Computed values

formula & space group & system & functional & remark & work function Φ [eV] & lab value \\
\hline
MoC & - & (11$\bar{2}$0) thin film, ~7 Å thick & DFT-LDA & - & 4.6 & - \\
Pt & Fm-3m & (110) surface, 4.2 Å film & DFT (PBEsol) & - & 5.4 & work function = 5.5 eV (single crystal, (110) face) \\
Hf$_{3}$S$_{4}$Se$_{2}$ & - & S-site Br (site 1 of 2) in a sheet, x_Br = 8.33% & DFT (PBE) & doubtful & 4.9 & - \\
tetragonal CuZr$_{2}$(110) surface & I4/mmm, tetragonal & film 9.0 angstroms in thickness & MS2 & - & 3.9 & - \\
hcp La & P63/mmc & (0001) surface, 18.2 Å film & PBE+D3(BJ) & - & 3.2 & La (α, hexagonal, P63/mmc): work function = 3.5 eV \\
rhombohedral HfTaCN(11$\bar{2}$0) surface & R3m, rhombohedral & film 6.3 angstroms in thickness & DFT (PBEsol) & - & 3.8 & - \\
orthorhombic MgFeF$_{4}$(100) surface & Cmmm, orthorhombic & film 13.3 angstroms in thickness & DFT-LDA & - & 5.8 & - \\
HfSnSe$_{4}$ & - & 2D sheet & r2SCAN meta-GGA & - & 6.1 & - \\
tetragonal Nb$_{4}$CoSi(101) surface & P4/mcc, tetragonal & film 5.8 angstroms in thickness & r2SCAN meta-GGA & - & 4.0 & - \\
C1b MnPtSb(110) surface & - & film 8.8 angstroms in thickness & DFT (PBE) & - & 4.5 & - \\
SnP & I4mm & (100) surface, 7.6 Å film & DFT (PBEsol) & - & 4.7 & - \\
orthorhombic MgSn(100) surface & Pmmn, orthorhombic & film 7.1 angstroms in thickness & DFT-LDA & - & 4.6 & - \\
SbRhS$_{4}$ & - & S-site Bi (next to 3 Rh) in a sheet, x_Bi = 4.17% & DFT (PBEsol) & doubtful & 5.5 & - \\
rutile WO$_{2}$(001) surface & - & film 5.3 angstroms in thickness & DFT (PBEsol) & - & 3.8 & WO2 (P21/c): work function = 4.95 eV \\
monoclinic Ni$_{2}$GeSi(010) surface & P2$_{1}$/m, monoclinic & film 3.4 angstroms in thickness & DFT (PBE) & - & 4.5 & - \\
hexagonal AgAl(11$\bar{2}$0) surface & P$\bar{6}$m2, hexagonal & film 8.9 angstroms in thickness & r2SCAN meta-GGA & - & 4.1 & - \\
fcc Cu(110) surface & - & film 5.0 angstroms in thickness & r2SCAN+rVV10 & - & 4.5 & work function = 4.7 eV (fcc, (110) face) \\
C54 TiSi2 & Fddd & (001) surface, 4.3 Å film & DFT (PBE) & - & 3.9 & TiSi2 (Fddd): work function = 3.95 eV \\
NbSnSeS3 & Pm & sheet, 1 layer & PBE+D3(BJ) & - & 5.5 & - \\
orthorhombic TaVP$_{2}$(100) surface & Imm2, orthorhombic & film 9.7 angstroms in thickness & DFT (PBE) & - & 4.7 & - \\
cubic PdSb$_{2}$(001) surface & Pa$\bar{3}$, cubic & film 9.7 angstroms in thickness & DFT (PBEsol) & doubtful: the cells may differ in a second way, such as a distortion that only some of them made, so their differences needn't come from the stated change & 4.3 & - \\
CoCuAl2 & P4/mmm & (110) surface, 4.0 Å film & DFT (PBEsol) & - & 4.7 & - \\
body-centered cubic Au(001) surface & - & film 5.0 angstroms in thickness & DFT (PBE) & - & 4.9 & Au (fcc, Fm-3m): work function = 5.47 eV (single crystal, (001) face) \\
monoclinic PdPTe(010) surface & Cm, monoclinic & film 7.3 angstroms in thickness & DFT-LDA & - & 4.9 & - \\